Computed values

We ran r²SCAN+rVV10 on a neutral As atom on Si's site in clean Si(001)-2×1, strained by +1.5% in its plane (2.44 nm² surface cell) (remark: a carrier lies partly on the slab's underside; the reference's carrier lies at the surface, so it depends on that one's depth) and found that its change in the cell's outward dipole (with As in the sixth atomic layer, from the slab with As in the ninth atomic layer) is 0.30 e Å.
When the band of the Si-O stretch of OH bonded to Si (mixed with the bend of OH bonded to Si; motion of the slab's own bonds; the higher in wavenumber of 2 such; one mode per cell) at the reacting site before the step O-H* + SiMe3(OEt) → O-SiMe2(OEt)* + CH4 on amorphous SiO2 with 4.1 OH/nm² (1.5 nm² supercell) is calculated with PBEsol (remark: such values missed their lab check in r2SCAN+rVV10; one small patch, and a learned potential made the glass), the harmonic wavenumber is 1057 cm^-1.
When the etch step *Ti + *OH + HBr(g) → *Ti-Br + H2O(g) (HBr turning OH into H2O, with its Br going to Ti; once the site has reacted with 1 HBr) on (001)-oriented tetragonal SrTiO3 with a clean TiO2-terminated surface (surface unit cell of 1.21 nm²) is calculated with HSE06-D3(BJ)//r²SCAN+rVV10 (remark: not checked against measurements; a barrierless path may exist; a higher saddle may lie on the way; the reference surface relaxed to a lower form), the overall energy barrier, desorption included (largest energy rise from any state to any later state) is 0.78 eV.
When an O atom (in C10H14InO4; bonded to C and In; one of 4 alike) of the adsorbed product of the step O-H* + In(acac)3 → O-In(acac)2* + Hacac on hydroxylated wurtzite ZnO(0001) (5.6 bridging OH/nm²) (coverage = 0.92/nm2) is calculated with r²SCAN ΔSCF on r²SCAN+rVV10 geometries (remark: not checked against measurements; the slab has an unscreened polarization field; the product may have lower forms), the core-level O 1s binding-energy shift (relative to O bonded to C and In in gaseous In(acac)3) is -1.54 eV, the initial-state part of the O 1s shift (relative to O bonded to C and In in gaseous In(acac)3) is -0.66 eV and the final-state (screening) part of the O 1s shift (relative to O bonded to C and In in gaseous In(acac)3) is -0.88 eV.